Calculated properties

1. Hg4N2ICl [P63/mmc]: SOGGA excess enthalpy over a mechanical mixture of P63/mmc Hg2NCl and P63/mmc Hg2NI -4.460 meV/atom